{"formula": "Ir(111) surface with a 1/4 ML (2×2) oxygen overlayer in fcc hollow sites", "case": "surface Ir atom (bonded to 9 Ir, and to F of the adsorbate; 1.2 Å below the adsorbate-free surface's top heavy atom; one of 2 alike) beside reacted XeF2 (split into Xe (on Ir) and 2 × F (on Ir)), surface coverage 0.98 nm⁻²", "xc": "RPBE ΔSCF on r2SCAN+rVV10 geometries", "remark": "its lab check passed, but had no case like this; other products may be lower", "Ir 4f7/2 XPS peak position on a Fermi-referenced binding-energy scale calibrated with one measured line [eV]": 60.83, "XPS chemical shift of Ir 4f7/2 from the substrate component [eV]": 0.02}